Simulation summary

[HSE] Zr₄Ge₂CN (P3̄m1, trigonal), constrained to the Zr₄Sn₂CN lattice: density of states within about 0.2 eV of the Fermi energy = 0.319 states/eV per atom
[HISS] MgZn7Si4 (P-43m): V/N = 17.4 Å³ per atom
[LDA+U] CoPdO₂ delafossite, under +3.6% shear between [112̄0] and [0001]: density of states within about 0.2 eV of the Fermi energy = 0.118 states/eV per atom, strain energy E_s = 2.692 meV/atom, shear stress σ_s = 2.472 GPa
[r²SCAN] CuTiP2 (P4/nmm): ρ_calc = 5.305 g/cm³, average nearest-neighbour interatomic distance = 2.451 angstrom, a-axis lattice constant = 3.475 angstrom, c = 8.985 angstrom, mean distance d_avg of the 8 nearest atoms from the Ti site = 2.600 angstrom
[B3PW91] PbSi₅ (C2/m, monoclinic): theoretical E_g = 1.00 eV
[r²SCAN] β-Mo₂HfO₈ (C2/c, monoclinic), +2% biaxial strain parallel to (001): theoretical E_g = 3.29 eV
[r²SCAN] SrPdAg4 (P-6m2): V/N = 20.8 Å³ per atom
[GGA-PBEsol] GaAlNb₇TaGe₂ (P1, triclinic): K_0 = 188 GPa